First-principles data

We ran HSE06 on r²SCAN geometries on an In atom (with a share of the trapped electrons; neighbours O at 2.16, 2.30, 2.33 and 2.42 Å; nearest metal Zn at 2.66 Å; 3.46 Å from the defect) at interstitial H (charge -1; as a hydroxyl; nearest metals Zn at 2.3 Å, Zn at 2.6 Å, Zn at 2.6 Å, In at 2.7 Å and Zn at 2.9 Å) in amorphous InGaZnO4 (cooled at 3 K/ps) (remark: such values missed their lab check, which had only other elements; a learned potential made the glass; metals trap two of the electrons, and in HSE06 such forms are almost never as stable as charge +1; includes a lasting rearrangement of the glass) and found that its quadrupole coupling C_Q of ¹¹⁵In is -315 MHz and its field-gradient asymmetry η is 0.28.
We ran r2SCAN meta-GGA on an In atom (bonded to 6 O; 2.87 Å from the defect) at an O vacancy (charge +2; the missing O was bonded to 4 In; nearest metals In at 2.1 Å, In at 2.2 Å, In at 2.6 Å, In at 2.9 Å and In at 3.5 Å) in amorphous In-Ga-Zn-O (In:Ga:Zn = 2:1:1) (remark: such values missed their lab check, which had only other elements; a learned potential made the glass; the sign means little, as η is near 1) and found that its quadrupole coupling C_Q of ¹¹⁵In is -319 MHz and its field-gradient asymmetry η is 0.97.
We ran LAK on r²SCAN geometries on an In atom (bonded to 6 O; 3.99 Å from the defect) at an O vacancy holding two H (charge +2; as one H on metal and a hydroxyl; the missing O was bonded to 2 In and 1 Ga; nearest metals Ga at 1.9 Å, In at 2.3 Å, In at 2.3 Å, Ga at 3.6 Å and In at 3.7 Å) in amorphous In-Ga-O with In:Ga = 1:1 (remark: such values missed their lab check, which had only other elements; a learned potential made the glass; the sign means little, as η is near 1) and found that its quadrupole coupling C_Q of ¹¹⁵In is 172 MHz.